When CMgN2(110) surface (space group I-42d, tetragonal) (9.5 Å thin film) is calculated with DFT-PBEsol (remark: doubtful: the cells may differ in a second way, such as a distortion that only some of them made, so their differences needn't come from the stated change), the γ_surf is 0.35 J/m². We ran r2SCAN+D3(BJ) on Ta2WTe3S3 (space group Cm) (remark: doubtful: the cell and its end members may not have kept one structure) and found that its alloy formation enthalpy from the C2/m parent compounds Ta2WTe6 and Ta2WS6 is 2.849 meV atom⁻¹. When a 2D form of Hf2Se8TiZr (space group P2/m, monoclinic) (thickness of 2 layers) is calculated with HSE06+D3, the ⟨d_NN⟩ is 2.618 Å, the thickness between the outermost atoms is 9.524 Å and the mean spacing of neighbouring layers is 6.331 Å. We ran N12 on Fe3GaNi4 (space group I4/mmm, tetragonal) and found that its density of electronic states g(E) within roughly 0.4 eV on either side of the Fermi level is 0.935 states/eV per atom, its spin polarization around the Fermi energy is -57.52 % and its largest local magnetic moment (spin contribution) is 2.554 μ_B.